Simulation summary

We ran r2SCAN+rVV10 on the reaction O-H* + SiMe3(NHSiMe3) + MeNH2 → O-SiMe3* + SiMe3(NH2) + MeNH2 (first ligand exchange) on (101) surface of α-cristobalite SiO2 with 4.9 Q³ silanols per nm² (slab area 1.63 nm² per cell) (remark: the saddle covers only a later part of the step) and found that its ΔZPE (adsorbed reactants → transition state) is 0.03 eV and its ZPE correction to the TS energy (relative to separated reactants) is 0.06 eV. We ran r2SCAN+rVV10 on the etch step (*N)2(*NH)Si(OH) + HF(g) + H2O(g) → (*N)2SiF(OH)···*NH2 + H2O(g) (HF adding across the Si-N back bond (to *NH), with H2O as the proton's relay) on β-Si3N4(0001) with 6.0 NH2 and 6.0 NH per nm² (1.50 nm² cell) (remark: a proton is already shared or passed in the adsorbed state) and found that its ZPE correction to E_a (adsorbed state → TS) is -0.07 eV and its zero-point energy correction to the co-adsorption energy of the two reactant molecules is 0.14 eV. When the etch step (*Ge)SiF3 + H2O(g) → *GeH + SiF3(OH)(g) (H2O breaking the last Si-Ge back bond) on hydrogen-terminated germanium (111) with one Ge-H bond per top-layer atom (supercell cross-section 1.25 nm²) is calculated with r2SCAN+rVV10, the ZPE correction to E_a (adsorbed state → TS) is -0.10 eV, the zero-point energy correction to the TS energy with respect to the isolated reactants is -0.04 eV, the ΔZPE_ads (before reaction) is 0.06 eV and the ZPE correction to the reaction energy (separated reactants → separated products) is -0.02 eV. We ran r2SCAN+rVV10 on the etch step (*Si)2SiI2 + HI(g) → (*Si)SiI3 + *SiH (HI breaking the Si-Si back bond; once the site has reacted with 1 HI) on silicon (100) surface in the 2×1 reconstruction with one hydrogen atom at each end of every dimer (supercell cross-section 1.18 nm²) and found that its ZPE correction to E_a (adsorbed state → TS) is -0.03 eV, its zero-point energy correction to the TS energy with respect to the isolated reactants is -0.01 eV, its ΔZPE_ads (before reaction) is 0.02 eV and its ΔZPE_rxn (separated reactants → product) is 0.08 eV.